formula  space group  case  method  remark  result
InGa5Se6  Cm, no. 8  two-dimensional (2D) nanosheet, 2-layer  HSE06@PBE  doubtful  E_vac − E_VBM 5.9 eV
CuNiSeTe  R3m  (11-20) surface, 3.7 Å film  PBEsol  -  calculated electronic band gap 0.0 eV
MnNiCl2Br2  C2/m, no. 12  two-dimensional (2D) nanosheet, number of layers: 1  LDA  -  electron affinity 5.9 eV
MnNiAs  F-43m, no. 216  (110) surface, thickness t = 6.0 Å  PBE  -  work function Φ 4.5 eV
MgGe2O5  P-1, no. 2  -  PBEsol  -  V/N 10 A^3/atom
CaF2-type PtAl2  -  (110) surface, thickness t = 10.4 Å  PBE  doubtful: it includes the strain energy of another functional's geometry  surface energy γ 1.3 J/m2
Bi7Sb  C2/m, no. 12  dopants close together  LDA  doubtful  density of states within about 0.4 eV of the Fermi energy 0.179 states/eV per atom
WN  P63mc  (10-10) surface, 10.1 Å film  PET-MAD-S 1.6 (machine-learned potential)  -  surface energy γ 0.7 J/m2